First-principles data

Q: What does optB88-vdW give for Sb substituting for P (next to 3 Ru and 6 Zr) in ZrRuP (space group P31m) (1 in 9) (remark: doubtful: the average over energy may be far from the value at the Fermi level itself, and can even change the other way)?
A: The D(E) averaged from about 0.4 eV below to about 0.4 eV above E$_{F}$ is 0.514 states/eV per atom.

Task: estimate the BEEF-vdW result for Au substituting for Pd in PdSn5 (space group Fmmm) (1 in 4).
Answer: D(E) averaged from about 0.4 eV below to about 0.4 eV above E$_{F}$ 0.460 states/eV per atom

Task: estimate the HSE06 hybrid DFT result for a lead-on-arsenic substitution in As1 Pd3 (space group P1) (1 in 8).
Answer: D(E) averaged from about 0.4 eV below to about 0.4 eV above E$_{F}$ 0.324 states/eV per atom

Task: estimate the r2SCAN meta-GGA result for a nickel-on-manganese substitution in L21 MnFe$_{2}$Al (1 in 8) (remark: not the ground state).
Answer: D(E) averaged from about 0.4 eV below to about 0.4 eV above E$_{F}$ 0.983 states/eV per atom, spin polarisation of the electronic states near the Fermi level -52.44 %, cell spin magnetic moment 60.35 μB and largest on-site spin moment 2.818 μB

Q: What does GAM give for a neutral nickel-on-iridium antisite defect (8-fold site) in Al4 Ir2 Ni1 Pt1 (space group P4mm) (32-atom cell)?
A: The D(E) averaged from about 0.4 eV below to about 0.4 eV above E$_{F}$ is 0.341 states/eV per atom.

Q: What does r2SCAN meta-GGA give for a molybdenum-on-tungsten substitution in O6 V2 W1 (space group P4$_{2}$/mnm) (1 in 4)?
A: The D(E) averaged from about 0.4 eV below to about 0.4 eV above E$_{F}$ is 0.332 states/eV per atom, the spin polarisation of the electronic states near the Fermi level is 98.82 %, the cell spin magnetic moment is 16 μB and the largest on-site spin moment is 1.541 μB.

Task: estimate the HSE06 hybrid DFT result for a palladium-on-indium substitution in φ-AgIn$_{2}$ (space group I4/mcm) (1 in 16).
Answer: D(E) averaged from about 0.4 eV below to about 0.4 eV above E$_{F}$ 0.343 states/eV per atom

Q: What does BEEF-vdW give for a neutral missing palladium atom (site 1 of 3) in As3 Ca2 Cu1 Pd4 (space group P$\bar{4}$m2) (30-atom cell)?
A: The D(E) averaged from about 0.4 eV below to about 0.4 eV above E$_{F}$ is 0.502 states/eV per atom.

Q: What does HSE06 hybrid DFT give for a neutral missing aluminum atom in Al1 Cu4 Ga1 Sc1 Ti1 (space group P4/mmm) (32-atom cell)?
A: The D(E) averaged from about 0.4 eV below to about 0.4 eV above E$_{F}$ is 0.284 states/eV per atom.

Task: estimate the DFT-LDA result for Mo4NiCuAl10 (space group Pmmm).
Answer: D(E) averaged from about 0.4 eV below to about 0.4 eV above E$_{F}$ 0.473 states/eV per atom

Task: estimate the r2SCAN meta-GGA result for C1 Co1 Zr1 (space group P$\bar{6}$2m).
Answer: D(E) averaged from about 0.4 eV below to about 0.4 eV above E$_{F}$ 0.344 states/eV per atom, spin polarisation of the electronic states near the Fermi level -32.46 % and largest on-site spin moment 1.229 μB

Task: estimate the r2SCAN meta-GGA result for a neutral missing niobium atom (14-fold site) in Nb8 V1 (space group I4/mmm) (27-atom cell).
Answer: D(E) averaged from about 0.4 eV below to about 0.4 eV above E$_{F}$ 1.320 states/eV per atom

Q: What does r2SCAN meta-GGA give for Ag1 Fe2 S3 (space group Cmce)?
A: The D(E) averaged from about 0.4 eV below to about 0.4 eV above E$_{F}$ is 0.706 states/eV per atom.

Q: What does r2SCAN meta-GGA give for As1 Sc2 Se1 (space group P6$_{3}$/mmc)?
A: The D(E) averaged from about 0.4 eV below to about 0.4 eV above E$_{F}$ is 0.428 states/eV per atom.

Task: estimate the r2SCAN meta-GGA result for a neutral missing tin atom (site 2 of 2) in Sn3 U1 (space group P4/mmm) (32-atom cell).
Answer: D(E) averaged from about 0.4 eV below to about 0.4 eV above E$_{F}$ 0.698 states/eV per atom, spin polarisation of the electronic states near the Fermi level -0.44 %, cell spin magnetic moment 0.702 μB and largest on-site spin moment 2.453 μB

Task: estimate the GGA-PBEsol result for Hf substituting for Zr in Mg2ScZrAu2Ag2 (space group P-4m2) (1 in 4).
Answer: D(E) averaged from about 0.4 eV below to about 0.4 eV above E$_{F}$ 0.540 states/eV per atom

Task: estimate the r2SCAN meta-GGA result for a neutral Ag vacancy (next to 8 Ag, 2 Mg and 4 Y) in MgY2Ag5 (space group I4/mmm) (32-atom cell).
Answer: D(E) averaged from about 0.4 eV below to about 0.4 eV above E$_{F}$ 0.510 states/eV per atom

Q: What does r²SCAN+SOC give for Cu5 La1 (space group F$\bar{4}$3m)?
A: The D(E) averaged from about 0.4 eV below to about 0.4 eV above E$_{F}$ is 0.452 states/eV per atom.

Q: What does rMS-RPBEl give for W substituting for Nb (next to 2 Cu and 12 Nb) in Nb3Cu2 (space group I4/mmm) (1 in 15)?
A: The D(E) averaged from about 0.4 eV below to about 0.4 eV above E$_{F}$ is 0.582 states/eV per atom.

Task: estimate the GAM result for Zn substituting for Ga (site 2 of 3) in Ca2PtPd3Ga4 (space group C222) (1 in 12).
Answer: D(E) averaged from about 0.4 eV below to about 0.4 eV above E$_{F}$ 0.465 states/eV per atom

Task: estimate the r²SCAN+SOC result for ScIn2S4 (space group Imma).
Answer: D(E) averaged from about 0.4 eV below to about 0.4 eV above E$_{F}$ 0.403 states/eV per atom

Q: What does HSE06 hybrid DFT give for the (100) As2 Co1 Cr1 surface (space group Pmn2$_{1}$) (6.9 Å film)?
A: The D(E) averaged from about 0.4 eV below to about 0.4 eV above E$_{F}$ is 0.318 states/eV per atom, the spin polarisation of the electronic states near the Fermi level is 5.82 % and the largest on-site spin moment is 3.397 μB.

Q: What does GGA-PBEsol give for a neutral missing germanium atom in Ge2 La5 Te1 (space group Fmmm) (32-atom cell)?
A: The D(E) averaged from about 0.4 eV below to about 0.4 eV above E$_{F}$ is 1.203 states/eV per atom.

Task: estimate the optB88-vdW result for a calcium-on-lanthanum substitution in double perovskite NaLaFeWO$_{6}$ (1 in 4).
Answer: D(E) averaged from about 0.4 eV below to about 0.4 eV above E$_{F}$ 0.269 states/eV per atom, spin polarisation of the electronic states near the Fermi level -99.74 %, cell spin magnetic moment 17 μB and largest on-site spin moment 3.726 μB